First-principles data

With LAK, we obtain for InAgAsCl in P3m1 (remark: doubtful: it includes the strain energy of another functional's geometry) a heat of formation of -0.61 eV atom⁻¹.
With PBEsol, we obtain for a neutral Ag vacancy in L12 Cu3Ag in Pm-3m (32-atom cell, Ag-rich) a formation energy E_f of 1.22 eV.